{"compound": "Hg2CdSeTe2", "space_group": "I-4m2", "method": "hybrid DFT (HSE06)", "calculated E_gap [eV]": 0.21}
{"compound": "Mn₂PCl", "space_group": "P3m1", "system": "(112̄0)-layered antiferromagnetic order", "method": "TPSS", "near-Fermi-level density of states (DOS, window half-width ≈ 0.2 eV) [states/eV per atom]": 0.535, "maximum local spin moment [μB]": 3.397}